Simulation summary

cesium indium tungsten oxide CsInW2O8 [P-3m1, #164] | DFT-r2SCAN | electron self-trapping energy 0.94 eV | depth of the self-trapped electron's level 2.43 eV | depth of the level of an electron self-trapped on W 2.43 eV